DFT results

[r²SCAN] LuCd3 [Cmcm, No. 63]: r2SCAN plasma frequency = 5.06 eV, r2SCAN square-wire resistivity ρ (w = 8 nm, T = 300 K) = 22.1 μΩ cm, Ziman resistivity ρ_e-ph at T = 77 K (r²SCAN) = 3.05 μΩ cm, temperature coefficient of the phonon-limited resistivity at 300 K in r2SCAN = 0.343 % per K, Drude transport lifetime τ_tr at T = 300 K = 13.4 fs, resistivity anisotropy ρ_max/ρ_min (r2SCAN) = 1.91